Calculated properties

NiRuGa2 (space group P4/mmm) | r2SCAN | net magnetic moment: 0.00 μB/atom